First-principles data

Si hopping along Si⁰-Si³⁺-O at a Si(110)/SiO2 interface, model A (entry 5: Si-Si 2.39 Å, Si-O-Si 129°)
functional: HSE06 (CP2K, on a learned potential's structure)
reaction energy of the hop: -0.560 eV

oxygen hop along the Si(0)–Si(II)–O pathway (entry 30, Si–Si bond 2.39 Å, Si–O–Si angle 141°) at the interface between (001) silicon and SiO2 (model A, strained by +3.0%)
functional: r2SCAN (VASP, relaxed, cutoff ev: 650, mesh: 4)
reaction energy of the hop: 5.08 eV

selenium diffusion step across site 2 (Si–O–Si = 117°) of amorphous SiO2 network model B at a strain of -2.1% and a charge of -1, following Si(IV)–O–Al with Al substituted for Si(IV)
functional: HSE06
reaction energy of the hop: 0.01 eV

O migration along NH–Ge–CH2 (NH and CH2 each substituting for O, Ge for Si⁴⁺) in amorphous SiO2 under -2.1% strain (model B, around site 1, Si–O–Si angles 117° and 130°)
functional: HSE06
reaction energy of the hop: -1.44 eV
migration energy: 2.82 eV

silicon diffusion from Si³⁺ to Si⁴⁺ via substitutional Ge on the O site in model A of the Si(001)/SiO2 interface (across-type hop 2, ∠Si–O–Si = 124°)
functional: r2SCAN (CP2K, relaxed, arrangements: 3)
reaction energy of the hop: 0.240 eV

hydrogen diffusion via O-Si⁴⁺-O around site 16 in thick SiO2/Si(001) interface model D (Si-O-Si bond angles of 131° and 139°)
functional: r2SCAN (VASP, relaxed, force limit: 0.025)
reaction energy of the hop: 0.610 eV

interfacial sulfur migration via the Si⁰-Si²⁺-O route in Si(001)/SiO2 (structural model A, entry 30, d_Si-Si = 2.39 Å, θ_Si-O-Si = 141°)
functional: HSE06 (VASP, on relaxed structures)
reaction energy of the hop: 1.55 eV

single As atom hopping along the O-Si⁴⁺-O unit at site 5, with Si-O-Si bond angles of 129° and 154°, in model C of the +2.4%-strained SiO2/Si(110) interface
functional: HSE06
reaction energy of the hop: -0.440 eV